Computed values

crystal; case; theory; remark; quadrupole coupling C_Q of ⁶⁷Zn [MHz]
a-InGaZnO4 model prepared by cooling at 270 K/ps; "Zn atom (bonded to 4 O; 3.82 Å from the defect) at an O vacancy (charge +2; the missing O was bonded to 2 In and 1 Ga; nearest metals Ga at 1.9 Å, In at 2.4 Å, In at 2.6 Å, Ga at 3.5 Å and Ga at 3.5 Å)"; HSE06 on r2SCAN geometries; "such values missed their lab check; a learned potential made the glass"; -22.3